DFT results

We ran DFT (r2SCAN) on NTa (space group P-62m, hexagonal) (ε-phase structure, in tension along [0001], other stresses relaxed) and found that its distance between the Ta-N neighbours that the load stretches most (at 0% tensile strain) is 2.164 Å, its distance between the Ta-N neighbours that the load stretches most (at 1% tensile strain) is 2.171 Å, its distance between the Ta-N neighbours that the load stretches most (at 2.5% tensile strain) is 2.182 Å, its distance between the Ta-N neighbours that the load stretches most (at 5% tensile strain) is 2.201 Å, its distance between the Ta-N neighbours that the load stretches most (at 7.5% tensile strain) is 2.220 Å and its distance between the Ta-N neighbours that the load stretches most (at 10% tensile strain) is 2.240 Å.